DFT results

Within hybrid DFT (HSE06), Ba2Ga (space group I4/mmm) (remark: without LO-TO splitting) is found to have a highest zone-center phonon frequency of 103 cm-1.
Within r2SCAN+D3(BJ), HfZr3S3Se5 (space group P3m1) is found to have a hole mass (harmonic mean over directions) of 0.292 m_e, a shear modulus (Hill average) of 24.65 GPa, a Young's modulus (Hill average) of 60.11 GPa, an elastic constant C11 of 129.2 GPa and an elastic constant C12 of 26.06 GPa.
Ti2GaS (space group R3m) was studied in BEEF-vdW, where its density of states within about 0.2 eV of the Fermi level equals 0.797 states/eV per atom and its mean Fermi velocity equals 2.482 10⁵ m/s.
Within r2SCAN+SOC, La6InAgZn4 (space group I4/mmm) is found to have a density of states within about 0.4 eV of the Fermi level of 0.919 states/eV per atom.